1. tetragonal BaTiO3 with Ta replacing Ti at the 180° domain wall on (100), SrTiO3-clamped a and b axes, net charge +1 on the defect, crystal coordinates (0.5, 0.5, 0.5) in the non-polar parent cell, defect density on the wall 1 per 65 Å², wall moving as a whole flat front: r²SCAN on r²SCAN+rVV10 geometries (remark: not checked against measurements) DW migration barrier, defect-free, same wall area 0.312 eV
2. clean Ta(110), surface Ta atom (bonded to H and 10 Ta; level with the adsorbate-free surface's top heavy atom; one of 2 alike) beside reacted EtOH (split into C2H5O (on Ta) and H (on Ta)), surface concentration Γ = 0.81 nm⁻²: RPBE ΔSCF on r²SCAN+rVV10 geometries (remark: other products may be lower) Ta 4f7/2 XPS peak position on a Fermi-referenced binding-energy scale calibrated with one measured line 22.00 eV, Ta 4f7/2 chemical shift referenced to the substrate's own Ta 4f7/2 line 0.44 eV
3. wurtzite AlN, Cl replacing N (Cl(N)), charge +1, spin 1/2, about Cs symmetry, nucleus: Al with 4 N at 1.86 to 1.90 Å, 4.91 Å from the atom with the most spin, mean of 2 alike: DD-PBE0 on HSE06 geometries (remark: the isotropic part lacks core polarization) ²⁷Al Fermi contact coupling A_iso 35.6 MHz, ²⁷Al anisotropic hyperfine constant b (A∥ = a + 2b) 1.58 MHz
4. gas-phase dissociation TeH(NHMe)⁺ → TeH + NHMe⁺ (rearranged): ωB97M-V//ωB97X-D3(BJ) (remark: not checked against measurements) dissociation energy at 0 K -0.02 eV
5. an isolated pair of neutral Pd and Tl atoms, lowest electronic state found, relative to the separate atoms: scalar-relativistic ωB97M-V (remark: not checked against measurements; lacks spin-orbit coupling, which matters here) E_int at R = 1.8 Å 8.127 eV, E_int at R = 2 Å 1.901 eV, E_int at R = 2.2 Å -0.583 eV, E_int at R = 2.4 Å -1.429 eV
6. gaseous SiF: PBE0-D3(BJ) permanent electric dipole moment 0.84 D, HOMO energy level -5.03 eV, calculated frontier orbital energy gap 2.22 eV, ZPE 5.0 kJ/mol, standard-state entropy at 298 K 226 J/(mol K), harmonic frequency of the mode with the highest IR intensity 842 cm^-1
7. trigonal intermetallic Ni2Ga3 (P-3m1, trigonal), geometry optimized at the r²SCAN level: PBEsol + Boltzmann transport with a constant mean free path (remark: not checked against measurements) transverse orbital magnetoresistance ratio averaged over three axes for field times mean free path of 100 T nm 0.79 %, transverse orbital magnetoresistance ratio averaged over three axes for field times mean free path of 1000 T nm 26 %, longitudinal orbital magnetoresistance Δρ/ρ at Bℓ = 100 T nm, averaged over three axes 0.36 %, longitudinal orbital magnetoresistance Δρ/ρ at Bℓ = 1000 T nm, averaged over three axes 7.8 %
8. an isolated pair of neutral Si and Re atoms, lowest electronic state found: scalar-relativistic r²SCAN HOMO energy at 1.2 Å -4.11 eV, HOMO energy at 1.3 Å -4.31 eV, HOMO energy at 1.4 Å -4.23 eV, HOMO energy at 1.5 Å -4.18 eV, HOMO energy at 1.6 Å -4.59 eV, HOMO energy at 1.8 Å -5.06 eV
9. *AlH2Cl → *AlH2 + *Cl on the Al/Co-terminated CoAl(110) facet: r²SCAN+rVV10//rev-vdW-DF2 (remark: this method puts whole depositions too far uphill; the slab's lower magnetic state isn't used) reaction energy with each species adsorbed separately 0.54 eV
10. polar o-phase (Pca21) ZrO2 (001) film with 8 layers of metal ions and vacuum on both sides, 2 × (2 F in place of one O) on each side of the 27 Å² cell, polar c-axis, sides named by the as-cut polarization direction: r²SCAN on r²SCAN+rVV10 geometries (remark: not checked against measurements; the film left that phase as it relaxed, and what it became depends on the search; rough, as the bare film leaves this phase) energy of the exchange reaction between the bare film and HF, evolving H2O, per O replaced by 2 F (negative if exothermic) -2.583 eV
11. germanium dangling bond with three germanium neighbors after hydrogen addition, close to the interface of HfO2 with Ge(001), 0.6 Å deep in Ge, interface 2, bottom Ge(001)/HfO2 interface: hybrid DFT (HSE06) (remark: one site in one model; a lower structure may be missing; not checked against measurements) binding energy with respect to atomic H (positive = exothermic binding), q = 0 → 0 3.11 eV, Eb vs. free H atom (EF = EV of Ge, positive if bound) 3.07 eV, BE relative to gas-phase atomic H (EF = (EC + EV)/2 of Ge, positive = favorable binding) 2.74 eV, H binding energy with respect to the isolated atom, Fermi energy at the conduction-band edge of Ge (positive if binding is favourable) 2.40 eV
12. monoclinic HfO2 (P21/c), In on Hf's site next to a vacancy of O, on the O site with 3 Hf neighbours at a mean 2.08 Å, net spin 1 μB at charge +2 and 0 μB at charge +1: DD-r²SCAN (remark: the host also self-traps holes; such values missed their lab check) vertical excitation energy from the VBM to the defect level, initial charge state +2 2.15 eV
13. gaseous Sc(SH)2, name: bis(sulfanyl)scandium: PBE0-D3(BJ)//ωB97X-D3(BJ) (remark: not checked against measurements) vertical ionization potential 7.11 eV, adiabatic ionization energy 6.68 eV, electron affinity at the fixed neutral geometry 1.25 eV, EA_adiab 1.29 eV, vertical detachment energy of the anion 1.31 eV
14. In2O3 in the amorphous phase, In atom (bonded to 5 O; 3.93 Å from the defect) at an O vacancy (charge 0; the missing O was bonded to 4 In; nearest metals In at 1.8 Å, In at 2.0 Å, In at 2.6 Å, In at 3.0 Å and In at 3.7 Å): DFT (r2SCAN) (remark: not checked against measurements; a learned potential made the glass; it may ionize in a larger cell; with the core hole its sign may differ) initial-state In 1s binding energy relative to the average for indium in the defect-free film 0.06 eV, In 1s binding energy shift in the initial-state approximation, relative to the same atom without the defect 0.05 eV
15. clean Cu(111), RuO4 adsorbed on a full inhibitor layer of trichloro(propyl)silane (bound by Si(nPr)Cl3 → SiC3H7Cl2* + Cl*; 2.0 per nm²), cell footprint 1.48 nm²: optB88-vdW//r²SCAN+rVV10 (remark: not checked against measurements; it binds more strongly between the inhibitors) energy of molecular adsorption, with negative values meaning bound -0.68 eV
16. isolated neutral Ga–Ag atom pair, lowest-lying state found, measured from the free-atom dissociation limit: scalar-relativistic MP2 (remark: not checked against measurements) E_int at R = 1.3 Å 39.43 eV, E_int at R = 1.4 Å 24.15 eV, E_int at R = 1.5 Å 14.45 eV, E_int at R = 1.6 Å 8.250 eV, E_int at R = 1.8 Å 1.712 eV, E_int at R = 2 Å -0.922 eV
17. a free-standing (100) film of 6 cation layers cut from rutile (P42/mnm) TiO2, bare: r²SCAN+rVV10 (remark: not checked against measurements; the k-mesh can miss a band edge) ionization energy averaged over both surfaces 7.89 eV, Eea averaged over the two sides 5.33 eV, calculated band-gap energy (counting any surface states) 2.56 eV
18. HfF3 + CH3F abstraction channel of the gas-phase HfF4 + CH3 reaction: ωB97M-V//ωB97X-D3(BJ) Eckart tunneling correction factor for the highest transition state at 100 °C 2, Eckart tunneling correction factor for the highest transition state at 200 °C 1.5, Eckart tunneling correction factor for the highest transition state at 300 °C 1.3, Eckart tunneling correction factor for the highest transition state at 400 °C 1.2
19. a-SiO2 functionalized with OH at 4.1 groups/nm², Al atom (in AlCl2; bonded to 2 Cl, and to 2 O of the surface) of the adsorbed product of the step O-H* + AlCl3 → O-AlCl2* + HCl, surface concentration Γ = 0.69 nm⁻²: PBEsol ΔSCF on r²SCAN+rVV10 geometries (remark: its lab check passed, but had no case like this; one small patch, and a learned potential made the glass; the surface is metastable, as it has a lower form; its calibration, in a metal, may not carry over; the product may have lower forms) aluminum 2p3/2 ionisation energy referred to the adsorbate-free surface's vacuum level after calibration against a single measured line 80.57 eV
20. clean C54-TiSi2(001), surface Ti atom (bonded to 8 Si, and to Cl and Ta of the adsorbate; level with the adsorbate-free surface's top heavy atom; one of 2 alike) beside intact adsorbed TaCl5, surface concentration Γ = 0.64 nm⁻²: RPBE ΔSCF on r²SCAN+rVV10 geometries (remark: its lab check passed, but had no case like this; the thin slab distorts; the surface is metastable, as it has a lower form; at best metastable, as a reacted form is lower) Ti 2p3/2 chemical shift referenced to the substrate's own Ti 2p3/2 line 0.56 eV
21. clean W(110), reaction MoOCl4 → MoOCl3* + Cl* at a full inhibitor layer of butanethiol (bound by BuSH → C4H9* + S* + ½ H2; 2.7 per nm²), lateral cell area 1.48 nm², under 10 Pa of gas: transition-state theory on r²SCAN+rVV10 (remark: not checked against measurements; an unconfirmed saddle; the inhibitors move aside, over an unknown barrier; with estimated vibrations) log10 of the net turnover frequency in s⁻¹ at 250 °C, neglecting competing reactions 4.2, log10 of the net turnover frequency in s⁻¹ at 400 °C, neglecting competing reactions 4.1, log10 of the net turnover frequency in s⁻¹ at 550 °C, neglecting competing reactions 3.7
22. single interstitial Ru atom in a-GeSe2, EF at midgap: PBEsol on r²SCAN geometries (remark: not checked against measurements; a learned potential made the glass; the guest binds to a flaw of the glass in some cells; this method may prefer other sites) energetically favoured charge state 0.00 e
23. clean Ru(0001), reaction Ru(EtCp)2 → C14H17Ru* + H* (by C-H scission; Ru(EtCp)2 = bis(ethylcyclopentadienyl)ruthenium) at a full inhibitor layer of 3-hexyne (bound by hexyne → C6H9* + ½ H2; 3.2 per nm²), lateral cell area 1.57 nm², under 10 Pa of gas: transition-state theory on rev-vdW-DF2//r²SCAN+rVV10 (remark: not checked against measurements; an unconfirmed saddle; with estimated vibrations) Arrhenius activation energy at 250 °C, relative to the adsorbed state 1.76 eV, common logarithm of the forward reaction rate coefficient (per second, from the adsorbed state) at 250 °C -4.2, base-10 logarithm of the reverse rate coefficient in s⁻¹ at 250 °C 9.3, log10 of the probability of reaction per gas-surface collision at 250 °C -17.1
24. the reaction N(CH3)3* → CH3N(CH2)CH3* + H* on Al/Ni-terminated NiAl(110): r²SCAN+rVV10//rev-vdW-DF2 (remark: not checked against measurements) reaction energy with each species adsorbed separately 0.32 eV
25. isolated neutral Xe–Ta atom pair, lowest-lying state found, measured from the free-atom dissociation limit: scalar-relativistic CCSD(T) (remark: not checked against measurements) E_int at R = 0.6 Å 2289.9 eV, E_int at R = 0.7 Å 1313.8 eV, E_int at R = 0.8 Å 781.8 eV, E_int at R = 0.9 Å 488.2 eV, E_int at R = 1 Å 316.4 eV, E_int at R = 1.1 Å 209.3 eV
26. gaseous Ta(NEt2)2, name: bis(diethylamido)tantalum: r²SCAN-D4//ωB97X-D3(BJ) ΔE_elec (quartet − doublet) 0.09 eV
27. surface dissociation step H2(ad) → 2 H(ad) on molybdenum(110) with a pre-existing chlorine coverage of 8.9 atoms per nm², 1.12 nm² of surface per periodic cell: optB88-vdW//rev-vdW-DF2 (remark: the same calculation in rev-vdW-DF2 missed its lab check on clean surfaces' barriers; it binds differently on the clean surface) transition-state energy relative to that on the clean surface, both referenced to the gas phase 0.88 eV
28. Al(acac)Cl2 adsorbed on Al/Rh-terminated RhAl(110), acac: acetylacetonate: detailed balance with unit sticking on r²SCAN+rVV10//rev-vdW-DF2 (remark: the same calculation in rev-vdW-DF2 missed its lab check on binding energies) log10 of the thermal desorption rate constant k_des in s⁻¹ at 200 °C -0.2, log10 of the thermal desorption rate constant k_des in s⁻¹ at 300 °C 3.4, log10 of the thermal desorption rate constant k_des in s⁻¹ at 400 °C 5.9
29. a single P adatom on bare θ-TaN(0001), ending in Ta: r²SCAN+rVV10 (remark: not checked against measurements; the program warned about an electronic state; the slab's magnetism may be an artefact) adsorption energy referenced to the isolated gas-phase atom (negative if bound) -6.235 eV
30. L12 Al3Sc Σ5 (210)[001] STGB containing Cl substituted for Al, 2.68 at/nm² of solute: DFT (r2SCAN) (remark: the solute changed the boundary's structure) nearest-neighbor Cl-Al distance (shortest) 2.37 Å, nearest-neighbor Cl-Sc distance (shortest) 2.73 Å, GB expansion along the plane normal, referenced to the clean GB 0.26 Å
31. InGaZnO4 in the amorphous phase, O atom (bonded to 1 In, 2 Ga and 1 Zn at 1.87 to 2.19 Å), sample 6, generated by quenching, no defect introduced: r²SCAN with semicore states (remark: such values missed their lab check; a learned potential made the glass; the sign means little, as η is near 1) ¹⁷O quadrupole coupling constant (C_Q) 2.13 MHz
32. near-interface V_O in a HfO2/SiO2/Si(110) heterostructure, 1.6 Å into the amorphous SiO2 from interface 2, the first interface of SiO2 with HfO2, at a site bonded to 2 Si: HISS (remark: one site in one model; not converged with the cell's size; the same calculation in HSE06 missed its lab check) effective correlation energy U (negative for negative-U behavior), charge state +1 -2.83 eV